Calculated properties

Calculations on Cs$_2$RbAlF$_6$ (R$\bar{3}$, No. 148) (using the Cs$_2$RbRhF$_6$ cell parameters) with DD-r2SCANH yield a theoretical E$_g$^dir of 12.05 eV. With GGA-PBEsol, we obtain for Cs$_2$InP (Amm2, No. 38) a theoretical E$_g$^dir of 0.307 eV. Calculations on Ge$_2$Sn$_3$S$_4$Se$_6$ (P3m1, No. 156) with PBEsol0 yield a theoretical E$_g$^dir of 1.540 eV. With PBEsol+SOC, we obtain for AcBr2I (Cmcm) a theoretical E$_g$^dir of 2.817 eV. With GGA-PBEsol, we obtain for SrCaZn2Cl8 (I-4) a theoretical E$_g$^dir of 4.368 eV. Calculations on Na$_3$TeO$_3$F$_3$ (R3, No. 146) (12 GPa) with GGA-PBEsol yield a theoretical E$_g$^dir of 3.148 eV. With evGW0@PBEsol, we obtain for SrCu$_2$Se$_2$ (P$\bar{3}$m1, No. 164) a theoretical E$_g$^dir of 1.109 eV. With DD-PBE0, we obtain for MgAl$_2$GeN$_4$ (I$\bar{4}$2m, No. 121) a theoretical E$_g$^dir of 5.064 eV. With r2SCAN+rVV10, we obtain for CdIn4As4Se (R3m) (remark: doubtful: the gap is so narrow that the bands may be crossed or inverted) a theoretical E$_g$^dir of 0.076 eV. With B3PW91, we obtain for Zn$_2$GaAl$_3$O$_8$ (R$\bar{3}$m, No. 166) ((0001) in-plane biaxial strain of +1.2%) a theoretical E$_g$^dir of 5.647 eV. Calculations on Al$_4$PAs$_2$Sb (P$\bar{4}$m2, No. 115) with HSE yield a theoretical E$_g$^dir of 1.673 eV. With HSE, we obtain for KScSeTe (R3m, No. 160) a theoretical E$_g$^dir of 2.398 eV. With HISS+SOC, we obtain for Ti$_3$GeO$_8$ (P$\bar{4}$m2, No. 115) a theoretical E$_g$^dir of 4.735 eV. With AK13, we obtain for In2GaAs2P (Cm) a theoretical E$_g$^dir of 1.085 eV. With r2SCAN50, we obtain for ZrSn2S4Se2 (Cm) (+0.75% biaxial strain in the (010) plane) a theoretical E$_g$^dir of 4.088 eV. Calculations on Sc3AlN4 (Cmmm) with HSE03 yield a theoretical E$_g$^dir of 1.102 eV.